Q: What does r2SCAN give for ordered In0.75Ga0.25P [No. 38]?
A: The ρ_calc is 4.356 g/cm³, the average nearest-neighbor distance is 2.464 Å, the a is 4.098 Å, the cell parameter along the b axis is 10.12 Å, the c-axis lattice parameter is 9.887 Å and the average distance from Ga to its 4 nearest neighbors is 2.417 Å.